DFT-r2SCAN gives LiUO5B (No. 14) an incompressibility of 68 GPa.